{"compound": "BaEuZn2O2Se2", "space_group": "P3m1", "method": "DFT (r2SCAN)", "quadrupole coupling size (Eu) [MHz]": 424, "highest NQR line (Eu) [MHz]": 127}
{"compound": "double perovskite Sr2ErRuO6", "method": "DFT (r2SCAN)", "quadrupole coupling size (Ru) [MHz]": 4.90, "highest NQR line (Ru) [MHz]": 1.30}
{"compound": "ScMnPt2", "space_group": "I4/mmm", "method": "DFT (r2SCAN)", "quadrupole coupling size (Mn) [MHz]": 16.1, "highest NQR line (Mn) [MHz]": 4.84}
{"compound": "Ti8CrSb2", "space_group": "Immm", "method": "DFT (r2SCAN)", "quadrupole coupling size (Sb) [MHz]": 59.3, "highest NQR line (Sb) [MHz]": 16.7}
{"compound": "Rb4ScSbCl12", "space_group": "P4/mmm", "method": "r²SCAN+rVV10", "quadrupole coupling size (Sc) [MHz]": 2.20, "highest NQR line (Sc) [MHz]": 0.472, "field gradient Vzz (Sb) [×10²¹ V/m²]": -1.09, "field gradient's asymmetry (Sb)": 0.00, "quadrupole coupling size (Sb) [MHz]": 14.3, "highest NQR line (Sb) [MHz]": 4.29}
{"compound": "LaPd4Ge", "space_group": "Cmmm", "method": "DFT (r2SCAN)", "quadrupole coupling size (Ge) [MHz]": 20.0, "highest NQR line (Ge) [MHz]": 3.30}
{"compound": "TaNb6Ru", "space_group": "I4/mmm", "method": "DFT (r2SCAN)", "quadrupole coupling size (Ru) [MHz]": 17.7, "highest NQR line (Ru) [MHz]": 5.32}
{"compound": "La4SnCSb", "space_group": "Cmcm", "method": "DFT (r2SCAN)", "quadrupole coupling size (Sb) [MHz]": 87.2, "highest NQR line (Sb) [MHz]": 24.2}
{"compound": "Sr2ScAlSe5", "space_group": "Cmc21", "method": "r²SCAN+rVV10", "quadrupole coupling size (Al) [MHz]": 5.12, "highest NQR line (Al) [MHz]": 1.40}
{"compound": "RaSrInSbO6", "space_group": "F-43m", "method": "DFT (r2SCAN)", "quadrupole coupling size (O) [MHz]": 6.65, "highest NQR line (O) [MHz]": 1.97}
{"compound": "Sc3CoBi", "space_group": "P21/m", "method": "DFT (r2SCAN)", "quadrupole coupling size (Bi) [MHz]": 146, "highest NQR line (Bi) [MHz]": 22.3}
{"compound": "TiTaTe4", "space_group": "P2/m", "method": "r²SCAN+rVV10", "quadrupole coupling size (Ta) [MHz]": 1385, "highest NQR line (Ta) [MHz]": 296}
{"compound": "MgIrPdZn", "space_group": "Pmmm", "method": "DFT (r2SCAN)", "quadrupole coupling size (Pd) [MHz]": 73.0, "highest NQR line (Pd) [MHz]": 20.7, "field gradient Vzz (Zn) [×10²¹ V/m²]": -3.90, "field gradient's asymmetry (Zn)": 0.83, "quadrupole coupling size (Zn) [MHz]": 11.5, "highest NQR line (Zn) [MHz]": 3.13}
{"compound": "BiFeIO6", "space_group": "P-31c", "method": "DFT (r2SCAN)", "quadrupole coupling size (O) [MHz]": 7.30, "highest NQR line (O) [MHz]": 2.05}
{"compound": "LaHfCo", "space_group": "P4/nmm", "method": "DFT (r2SCAN)", "quadrupole coupling size (Hf) [MHz]": 1326, "highest NQR line (Hf) [MHz]": 284, "field gradient Vzz (Co) [×10²¹ V/m²]": 5.07, "field gradient's asymmetry (Co)": 0.00, "quadrupole coupling size (Co) [MHz]": 51.5, "highest NQR line (Co) [MHz]": 11.0}
{"compound": "RbNaPbSe2", "space_group": "C2/m", "method": "r²SCAN+rVV10", "quadrupole coupling size (Na) [MHz]": 0.860, "highest NQR line (Na) [MHz]": 0.480, "field gradient Vzz (Pb) [×10²¹ V/m²]": -11.3, "field gradient's asymmetry (Pb)": 0.67}
{"compound": "K2Li4SbAs", "space_group": "Pmm2", "method": "DFT (r2SCAN)", "quadrupole coupling size (As) [MHz]": 36.5, "highest NQR line (As) [MHz]": 18.2}
{"compound": "Sr2MgGa4Al3", "space_group": "P-4m2", "method": "DFT (r2SCAN)", "quadrupole coupling size (Mg) [MHz]": 4.56, "highest NQR line (Mg) [MHz]": 1.37}
{"compound": "Cs4OIBr", "space_group": "P21/m", "method": "r²SCAN+rVV10", "quadrupole coupling size (I) [MHz]": 66.4, "highest NQR line (I) [MHz]": 17.9, "field gradient Vzz (Br) [×10²¹ V/m²]": -3.20, "field gradient's asymmetry (Br)": 0.03, "quadrupole coupling size (Br) [MHz]": 23.9, "highest NQR line (Br) [MHz]": 12.0}
{"compound": "NpHIBr", "space_group": "R3m", "method": "r²SCAN+rVV10", "quadrupole coupling size (I) [MHz]": 143, "highest NQR line (I) [MHz]": 42.8, "field gradient Vzz (Br) [×10²¹ V/m²]": 3.39, "field gradient's asymmetry (Br)": 0.02, "quadrupole coupling size (Br) [MHz]": 25.3, "highest NQR line (Br) [MHz]": 12.6}
{"compound": "Sr2Zn15Ga2", "space_group": "R-3m", "method": "DFT (r2SCAN)", "quadrupole coupling size (Ga) [MHz]": 25.1, "highest NQR line (Ga) [MHz]": 12.6}
{"compound": "C4H6ClN3Zn", "space_group": "P2_1/c", "method": "r²SCAN+rVV10", "quadrupole coupling size (Cl) [MHz]": 24.9, "highest NQR line (Cl) [MHz]": 12.5}
{"compound": "Zr2TaNi", "space_group": "P4/mmm", "method": "DFT (r2SCAN)", "quadrupole coupling size (Ta) [MHz]": 51.2, "highest NQR line (Ta) [MHz]": 11.0, "field gradient Vzz (Ni) [×10²¹ V/m²]": -1.87, "field gradient's asymmetry (Ni)": 0.00, "quadrupole coupling size (Ni) [MHz]": 7.32, "highest NQR line (Ni) [MHz]": 3.66}
{"compound": "C7H8BrNO2", "space_group": "P21/c", "method": "r²SCAN+rVV10", "quadrupole coupling size (Br) [MHz]": 37.2, "highest NQR line (Br) [MHz]": 19.1}